Calculated properties

According to r²SCAN, Sc4MgAgAl2 (R-3m, no. 166) has a mean Sc Bader volume of 13.3 Å3, a mean Mg Bader volume of 8.8 Å3, a mean Ag Bader volume of 28.1 Å3 and a mean Al Bader volume of 36.4 Å3.

According to r²SCAN+rVV10, Zr2PI2 (P-3m1, no. 164) has a mean Zr Bader volume of 14.8 Å3, a mean P Bader volume of 23.8 Å3 and a mean I Bader volume of 39.9 Å3.

At the r²SCAN level, Na2CO3 (C2/m) shows a principal EFG component V_zz at the C site of 3.14 ×10²¹ V/m² and a (V_xx − V_yy)/V_zz at the C site of 0.02.

According to r²SCAN, SrZn2Ga2 (I4/mmm, no. 139) has an ε_2^inter(0.5 eV) of 26, an ε_2^inter(0.75 eV) of 20, an ε_2^inter(1 eV) of 18, an ε_2^inter(1.25 eV) of 24, an ε_2^inter(1.5 eV) of 33 and an ε_2^inter(2 eV) of 11.

According to r²SCAN, Co2IrPd (P4/mmm) has a B_0 of 217 GPa.

According to r²SCAN+rVV10, RbLaTiSe4 (P21/m, no. 11) has an energy above the ground-state hull of 12 meV per atom, an E_coh per atom of 4.71 eV atom⁻¹ and a mass per unit volume of 4.51 g/cm³.

At the r²SCAN+rVV10 shifted to the HSE06 gap level, Rb3TbHo2Se6 (C2/m) shows an index of refraction at 589 nm for light polarized perpendicular to the ab-plane of 2.31, a n (E ∥ b, λ = 589 nm) of 2.45 and an a-axis refractive index at 589 nm of 2.45.

According to r²SCAN, SrMoON2 (P21/c) has a hole effective mass at 6° from the c* axis of 0.91 m0, a hole eff. mass (b direction) of 1.2 m0 and a m* of holes at 6° from the a-axis of 2.4 m0.

At the r²SCAN+rVV10 level, RbKTlCl3 (P21/m) shows a m* of holes at 6° from the a-axis of 1.6 m0, a hole eff. mass (b direction) of 5.2 m0 and a hole effective mass at 6° from the c* axis of 12 m0.

According to r²SCAN+rVV10, KGeTe3 (P-1, no. 2) has a B_0 of 18 GPa.

According to r²SCAN+U, Na2MgMnO4 (P2/m) has an elastic constant C11 of 273 GPa, an elastic constant C12 of 61.2 GPa, an elastic constant C13 of 49.5 GPa, an elastic constant C22 of 297 GPa, an elastic constant C23 of 49.4 GPa and an elastic constant C33 of 227 GPa.

According to r²SCAN+rVV10, Cs3Tl3CdBr8 (R-3m) has a principal EFG component V_zz at the Cs site of 6.25 ×10²¹ V/m², a (V_xx − V_yy)/V_zz at the Cs site of 0.63, a Cs NQCC (absolute value) of 0.518 MHz, a highest nuclear quadrupole resonance frequency of cesium of 0.106 MHz, a principal EFG component V_zz at the Tl site of -6.96 ×10²¹ V/m² and a (V_xx − V_yy)/V_zz at the Tl site of 0.75.

According to r²SCAN+rVV10, NbMo2Te6 (C2/m, no. 12) has a Nb 4d projected DOS at the Fermi level (states/eV per Nb atom) of 0.086, a Mo 4d projected DOS at the Fermi level (states/eV per Mo atom) of 0.11, a Te 5s projected DOS at the Fermi level (states/eV per Te atom) of 0.001 and a Te 5p projected DOS at the Fermi level (states/eV per Te atom) of 0.034.

At the r²SCAN level, NaSb5O8 (P-1) shows a non-SOC r2SCAN band gap of 3.05 eV.

According to r²SCAN, Hf3Ti2Ga3 (P63/mcm, no. 193) has a 4p orbital population per Ga atom (occupied states) of 2.6 and an occupied Ga 4p band centre relative to E_F of -2.10 eV.

According to r²SCAN, Sr2HgO2Br2 (C2/m, no. 12) has an elastic constant C44 of 17.2 GPa, an elastic constant C55 of 16.0 GPa, an elastic constant C66 of 8.5 GPa, an elastic constant C15 of 1.7 GPa, an elastic constant C25 of -0.7 GPa and an elastic constant C35 of 1.6 GPa.

At the r²SCAN+rVV10 level, Sc5Bi4Te (I4/m, no. 87) shows a 5s orbital population per Te atom (occupied states) of 1.7, an occupied Te 5s band centre relative to E_F of -12.65 eV, a 5p orbital population per Te atom (occupied states) of 4.7 and an occupied Te 5p band centre relative to E_F of -4.34 eV.

According to r²SCAN, HfRhCu (Cmcm) (remark: metallic, and in good metals electrons carry most of the heat) has a B/G ratio of 3.13, a v_l of 4.59 km s⁻¹, a transverse speed of sound of 2.17 km s⁻¹, a v_m of 2.44 km s⁻¹, a Θ_D of 290 K and a minimum lattice thermal conductivity κ_min of 0.79 W/(m·K).

At the r²SCAN+U+rVV10 shifted to the HSE06 gap level, NiCl2·2H2O (C2/m, no. 12) shows a direct absorption edge (α = 1 μm⁻¹) of 5.10 eV, a calculated onset–gap separation (E_onset − E_gap) of 0.68 eV, a direct absorption edge (α = 10 μm⁻¹) of 5.28 eV, an α_direct at λ = 589 nm of 0.00 per μm and a theoretical maximum power conversion efficiency of a 0.5 μm thick solar cell from direct absorption of 0.0 %.

According to r²SCAN, BaCe2NpN5 (Immm) has a magnitude of m_s(Ce) with SOC of 0.44 μB and a magnitude of m_s(Np) with SOC of 1.04 μB.

According to r²SCAN+U, CaCoTe2O8 (Cmmm, no. 65) has a principal EFG component V_zz at the Ca site of 3.01 ×10²¹ V/m², a (V_xx − V_yy)/V_zz at the Ca site of 0.08, a Ca NQCC (absolute value) of 2.97 MHz, a highest nuclear quadrupole resonance frequency of calcium of 0.637 MHz, a principal EFG component V_zz at the Co site of 13.1 ×10²¹ V/m² and a (V_xx − V_yy)/V_zz at the Co site of 0.79.

According to r²SCAN, YNiGe3 (Cmmm, no. 65) has an elastic constant C44 of 54.8 GPa, an elastic constant C55 of 58.9 GPa and an elastic constant C66 of 75.4 GPa.

At the r²SCAN+rVV10 level, C13H9CuN3O3S2 (P-1) shows a principal EFG component V_zz at the Cu site of -9.93 ×10²¹ V/m², a (V_xx − V_yy)/V_zz at the Cu site of 0.94, a Cu NQCC (absolute value) of 52.8 MHz and a highest nuclear quadrupole resonance frequency of copper of 30.0 MHz.

According to r²SCAN, CuAu5In2 (Pbam, no. 55) has an ε_2^inter(0.5 eV) of 110, an ε_2^inter(0.75 eV) of 43, an ε_2^inter(1 eV) of 25, an ε_2^inter(1.25 eV) of 19, an ε_2^inter(1.5 eV) of 17 and an ε_2^inter(2 eV) of 13.